A Bi atom (bonded to 3 N) of gaseous tris(dimethylamido)bismuth (Bi(NMe2)3) (in the isolated-molecule limit) was studied in HSE06 ΔSCF on r2SCAN+rVV10 geometries (remark: its lab check passed, but lacked some of these elements; its calibration, in a metal, may not carry over), where its core-level Bi 4f7/2 binding energy (from the vacuum level, calibrated to one measured line) equals 163.87 eV.